Computed values

Calculations on MgIn₃ (space group I4/mmm) with PBEsol yield a DOS near E_F (about ±0.2 eV) of 0.436 states/eV per atom and a mean magnitude of the group velocity on the Fermi surface of 12.16 10⁵ m/s.

With PBE, we obtain for a (010) film of iron diantimonide (thickness ≈ 13 Å, Sn substituted for the outermost Sb) a DOS near E_F (about ±0.2 eV) of 0.610 states/eV per atom, an electron spin polarization in an energy window around E_F of 8.74 % and a highest spin magnetic moment among all atomic sites of 1.387 μB.

With PBE, we obtain for ordered In₀.₅Ga₀.₅As₀.₅Sb₀.₅ (space group R3m) a DOS near E_F (about ±0.2 eV) of 0.103 states/eV per atom.

With PBEsol, we obtain for a (100)-oriented NbMo₂ surface (space group Fmmm) (film thickness 6.3 Å) a DOS near E_F (about ±0.2 eV) of 1.355 states/eV per atom.

With WC, we obtain for AgY (space group Pm-3m) a DOS near E_F (about ±0.2 eV) of 0.649 states/eV per atom and a mean magnitude of the group velocity on the Fermi surface of 5.448 10⁵ m/s.

Calculations on a (110)-oriented rock-salt titanium mononitride surface (film thickness 7.5 Å) with PBE yield a DOS near E_F (about ±0.2 eV) of 0.521 states/eV per atom.

Calculations on hexagonal molybdenum phosphide with RPBE yield a DOS near E_F (about ±0.2 eV) of 0.385 states/eV per atom and a mean magnitude of the group velocity on the Fermi surface of 6.239 10⁵ m/s.

With LDA, we obtain for LiMg₂Sn (space group Cm) a DOS near E_F (about ±0.2 eV) of 0.330 states/eV per atom and a mean magnitude of the group velocity on the Fermi surface of 8.967 10⁵ m/s.